Calculated properties

compound  symmetry  functional  result
Fe2Cu3  I4/mmm  DFT-PBEsol  lowest optical phonon at the zone centre (negative if imaginary) 117.2 cm⁻¹
TaTi3Si2Ge2  Pmmm  MACE-MPA-0 (machine-learned potential)  bulk modulus 140 GPa
SrScZn2Ga2  P-3m1  DFT-r2SCAN  resistivity times mean free path, ρλ (along c) 28.61 10⁻¹⁶ Ω m²
In3AsSb2  P3m1  TASK  density of states within about 0.2 eV of the Fermi level 0.020 states/eV per atom